| Crystal | Symmetry | System | Functional | Remark | ²⁹Si a_iso [MHz] | Silicon-29 dipolar hyperfine coupling constant (A∥ − A_iso)/2 [MHz] |
|---|---|---|---|---|---|---|
| diamond cubic Si | Fd-3m | B on Si's site next to interstitial Cr, charge 0, spin 5/2, about C3v symmetry, nucleus: Si with 1 B at 2.07 Å and 3 Si at 2.39 Å, 4.31 Å from the atom with the most spin | PBEsol on HSE06 geometries | the isotropic part lacks core polarization | -6.06 | -0.31 |